Calculated properties

* uncovered Cu(111) compared with hydroxyl-covered monoclinic ZrO2(-111), bridging OH density 4.5 nm⁻², initial uptake of methoxo(methyl)bis(methylcyclopentadienyl)hafnium with no inhibitor, at 10 Pa precursor: transition-state theory on r2SCAN+rVV10 (no better than guessing on published processes) (remark: this method missed its lab check on sticking probabilities; first steps on ideal surfaces, not a film's selectivity; the limits are for a further step that takes 1 s or no time; this approach missed its lab check on selectivity; uptake on Cu(111) may be too high) lower bound on the orders of magnitude by which uptake is faster on Cu(111) than on ZrO2 at 150 °C -5.3, lower bound on the orders of magnitude by which uptake is faster on Cu(111) than on ZrO2 at 250 °C -5.9, lower bound on the orders of magnitude by which uptake is faster on Cu(111) than on ZrO2 at 350 °C -5.7, upper end of the range of log10(rate on Cu(111) / rate on ZrO2) for uptake at 150 °C -0.1, upper end of the range of log10(rate on Cu(111) / rate on ZrO2) for uptake at 250 °C -0.9, upper end of the range of log10(rate on Cu(111) / rate on ZrO2) for uptake at 350 °C -1.5